Computed values

When tetragonal (P42/nmc) HfO2 doped with 12.5 at.% Ce (cation basis) (stress-free, one quasi-random Hf28Ce4O64 cell) is calculated with HSE06 hybrid DFT (remark: not checked against measurements; the tetragonal cell is distorted, and is tetragonal only on average), the theoretical energy band gap (counting any defect levels) is 3.94 eV.
We ran DFT (PBEsol) on zinc blende AlN co-doped with 12.5% Zn and 12.5% Hf on the cation sites (stress-free, one quasi-random Al36Zn6Hf6N48 cell) (remark: the same calculation in HSE06 missed its lab check) and found that its theoretical energy band gap (counting any defect levels) is 2.00 eV.
We ran HSE06 on r2SCAN+rVV10 geometries on zinc blende GaN with As on 8.33% of the anion sites (stress-free, Ga48N44As4 cell) (remark: this method missed its lab check) and found that its theoretical energy band gap (counting any defect levels) is 1.88 eV.
When Y,Ce-codoped polar orthorhombic (Pca2_1) Hf0.5Zr0.5O2 with Y on 6.25% and Ce on 3.12% of the cation sites and compensating vacancies on 1.56% of the O sites (stress-free, one quasi-random Zr15Hf14Y2CeO63 cell, uniform polarization reversal through the tetragonal structure) is calculated with HSE06 on r2SCAN+rVV10 geometries, the theoretical energy band gap (at the transition state) is 3.99 eV.
When monoclinic ZrO2 (P21/c) (clamped to the polar phase's (101) plane at -3% biaxial strain, in its own lowest orientation) is calculated with HSE06 on r2SCAN+rVV10 geometries (remark: not checked against measurements; the monoclinic phase is strongly distorted), the theoretical energy band gap is 5.78 eV.
We ran HSE06 on r2SCAN+rVV10 geometries on antipolar o-Hf0.5Zr0.5O2 (Pbca) with Ce substituted at 6.25% of the cation sites (clamped to the polar phase's (001) plane at -1% biaxial strain, in its own lowest orientation, one quasi-random Hf15Zr15Ce2O64 cell) (remark: not checked against measurements) and found that its theoretical energy band gap (counting any defect levels) is 4.19 eV.
We ran r2SCAN+rVV10 on planar-constrained hexagonal h-AlN with 27.1% of the cations replaced by Sc (clamped to the wurtzite phase's (0001) plane at 0% biaxial strain, one quasi-random Al35Sc13N48 cell) (remark: the same calculation in HSE06 missed its lab check) and found that its theoretical energy band gap (counting any defect levels) is 1.98 eV.
When the P21/c monoclinic phase of Hf0.5Zr0.5O2 with C dopants occupying 6.25% of cation sites (stress-free, one quasi-random Hf15Zr15C2O64 cell) is calculated with HSE06 on r2SCAN+rVV10 geometries (remark: not checked against measurements), the theoretical energy band gap (counting any defect levels) is 5.49 eV.
We ran HSE06 on r2SCAN+rVV10 geometries on polar orthorhombic (Pca21) HfO2 with Gd on 12.5% of the cation sites and compensating vacancies on 3.12% of the O sites ((001) film at -2% biaxial strain, one quasi-random Hf28Gd4O62 cell) (remark: not checked against measurements; 4f levels left out) and found that its theoretical energy band gap (counting any defect levels) is 5.46 eV.
We ran HSE06 on r2SCAN+rVV10 geometries on 1L-PtS2 on polar 1L-Ga2S3 (α-In2Se3 type) (1×1 on 1×1 cells, the polar layer strained to fit, the polar layer's dipole away from PtS2, which lies on its sixfold side) (remark: not checked against measurements) and found that its theoretical energy band gap is 2.10 eV.
We ran HSE06 on r2SCAN+rVV10 geometries on Hf0.5Zr0.5O2 (polar orthorhombic Pca2₁) doped with La on 6.25% of the cation sublattice and charge-balanced by vacancies on 1.56% of O sites (clamped to the polar phase's (001) plane at +1% biaxial strain, in its own lowest orientation, one quasi-random Hf15Zr15La2O63 cell) (remark: not checked against measurements) and found that its theoretical energy band gap (counting any defect levels) is 5.02 eV.
When the (11-20) 180° domain wall in wurtzite GaN (the armchair inversion boundary, at +5% biaxial strain across the polar axis) is calculated with r2SCAN+rVV10 (remark: not checked against measurements; small changes of the gap are unreliable), the theoretical energy band gap (of a single domain, on the supercell's k-mesh) is 1.70 eV, the theoretical energy band gap (with the walls, on the supercell's k-mesh) is 1.67 eV, the valence-band offset relative to a single domain is 0.03 eV and the conduction band edge relative to a single domain's is 0.00 eV.
We ran DFT (PBEsol) on perovskite-type SrTiO3 ((111) film clamped to the lattice of BaSnO3, space group Cc) (remark: not checked against measurements) and found that its theoretical energy band gap is 2.57 eV.
We ran HSE06 hybrid DFT on monoclinic (P21/c) HfO2 with Co on 6.25% of the cation sites and compensating vacancies on 3.12% of the O sites (stress-free, one quasi-random Hf30Co2O62 cell) (remark: not checked against measurements) and found that its theoretical energy band gap (counting any defect levels) is 4.57 eV.
When HfO2 in the tetragonal P42/nmc structure with Gd replacing 6.25% of the cations, charge-balanced by vacancies on 1.56% of the O sites (clamped to the polar phase's (111) plane at +2% biaxial strain, in its own lowest orientation, one quasi-random Hf30Gd2O63 cell) is calculated with r2SCAN+rVV10 (remark: not checked against measurements; the tetragonal cell is distorted, and is tetragonal only on average; 4f levels left out), the theoretical energy band gap (counting any defect levels) is 4.81 eV.
We ran HSE06 on r2SCAN+rVV10 geometries on Gd,Si-codoped polar orthorhombic (Pca2_1) Hf0.5Zr0.5O2 with Gd on 12.5% and Si on 6.25% of the cation sites and compensating vacancies on 3.12% of the O sites (stress-free, one quasi-random Hf13Zr13Gd4Si2O62 cell) (remark: not checked against measurements; a more distorted form of the stress-free polar phase is lower; 4f levels left out) and found that its theoretical energy band gap (counting any defect levels) is 5.47 eV.
We ran DD-PBE0 on r2SCAN+rVV10 geometries on the anatase polymorph of TiO2 ((112) film at -0.5% biaxial strain, space group C2/c) (remark: not checked against measurements) and found that its theoretical energy band gap is 3.49 eV.
When perovskite SrTiO3 with 1 Mg and 2 Ta both substituting for Ti per 8 formula units (lowest arrangement found, stress-free, space group P1) is calculated with DD-PBE0 on r2SCAN+rVV10 geometries (remark: not checked against measurements; its symmetry isn't settled), the theoretical energy band gap is 3.68 eV.
We ran G0W0@PBEsol on r2SCAN+rVV10 geometries on a (001) TiO2/SnO2 SL (anatase) (1 and 1 cation planes in turn, stress-free, space group I-4m2) (remark: not checked against measurements) and found that its theoretical energy band gap is 4.39 eV.
When RP-structured Ca3Ti2O7 ((001) film at -2% biaxial strain, space group Cmc21) is calculated with r2SCAN+rVV10 (remark: not checked against measurements), the theoretical energy band gap is 2.99 eV.
We ran DD-PBE0 on r2SCAN+rVV10 geometries on Zr-doped rutile TiO2 (1 Zr replacing Ti in 8 formula units) ((110) film at 0% biaxial strain, space group C2/m) (remark: not checked against measurements; for one orientation of the dopants) and found that its theoretical energy band gap is 3.23 eV.
When HfO2 in the tetragonal P42/nmc structure with Mn replacing 9.38% of the cations, charge-balanced by vacancies on 4.69% of the O sites (stress-free, one quasi-random Hf29Mn3O61 cell) is calculated with HSE06 on r2SCAN+rVV10 geometries (remark: not checked against measurements; the tetragonal cell is distorted, and is tetragonal only on average), the theoretical energy band gap (counting any defect levels) is 4.01 eV.
We ran DD-PBE0 on r2SCAN+rVV10 geometries on a coherent, periodic multilayer of rock-salt-type MgO and BeO with layers parallel to (110) (5 and 1 cation planes in turn, stress-free, space group Pm) (remark: not checked against measurements) and found that its theoretical energy band gap is 8.06 eV.
When Al,Ce-codoped polar orthorhombic (Pca2_1) Hf0.5Zr0.5O2 with Al on 12.5% and Ce on 6.25% of the cation sites and compensating vacancies on 3.12% of the O sites (stress-free, one quasi-random Hf13Zr13Al4Ce2O62 cell) is calculated with HSE06 on r2SCAN+rVV10 geometries (remark: not checked against measurements), the theoretical energy band gap (counting any defect levels) is 3.40 eV.
When polar o-HfO2 co-doped with cation-site Sc (6.25%) and anion-site F (3.12%) (stress-free, one quasi-random Hf30Sc2O62F2 cell, lowest unconstrained path found for polarization reversal in 32 formula units) is calculated with HSE06 on r2SCAN+rVV10 geometries, the theoretical energy band gap (at the transition state) is 6.04 eV.
We ran DD-PBE0 on r2SCAN+rVV10 geometries on a perovskite (SrTiO3)_4 cell with N occupying 2 of the O positions and 1 more left vacant (lowest arrangement found, stress-free, space group P1) (remark: not checked against measurements) and found that its theoretical energy band gap is 2.91 eV.
When P21/c-phase ZrO2 with an uncompensated oxygen-vacancy concentration of 6.25% of oxygen sites (stress-free, Zr32O60 cell) is calculated with HSE06 hybrid DFT (remark: not checked against measurements), the theoretical energy band gap (counting any defect levels) is 1.42 eV.
When polar orthorhombic (Pca21) HfO2 with Ca on 3.12% of the cation sites and compensating vacancies on 1.56% of the O sites ((001) film at +2% biaxial strain, one quasi-random Hf31CaO63 cell, uniform polarization reversal with the polar and spacer layers swapping roles) is calculated with HSE06 on r2SCAN+rVV10 geometries, the theoretical energy band gap (at the transition state) is 5.37 eV.
We ran r2SCAN meta-GGA on monoclinic (P21/c) HfO2 with Sc on 6.25% of the cation sites and compensating vacancies on 1.56% of the O sites (clamped to the polar phase's (001) plane at -2% biaxial strain, in its own lowest orientation, one quasi-random Hf30Sc2O63 cell) (remark: not checked against measurements) and found that its theoretical energy band gap (counting any defect levels) is 4.16 eV.
We ran r2SCAN+rVV10 on Y-doped wurtzite Al0.67Sc0.33N with Y on 8.33% of cation sites ((0001) film at +2% biaxial strain, one quasi-random Al28Sc16Y4N48 cell) (remark: the same calculation in HSE06 missed its lab check) and found that its theoretical energy band gap (counting any defect levels) is 3.10 eV.
We ran r2SCAN+rVV10 on non-polar orthorhombic (Pbcn) ZrO2 with Sc on 12.5% of the cation sites and Nb on 12.5% of the cation sites (stress-free, one quasi-random Zr24Sc4Nb4O64 cell) (remark: not checked against measurements) and found that its theoretical energy band gap (counting any defect levels) is 4.06 eV.
When rutile-phase TiO2 containing 2 Al in place of Ti and 1 vacant O site per 16 formula units (lowest arrangement found, (100) film at +1% biaxial strain, space group P1) is calculated with DD-PBE0 on r2SCAN+rVV10 geometries (remark: not checked against measurements; the rutile cell can't hold a distortion that may lower it), the theoretical energy band gap is 3.35 eV.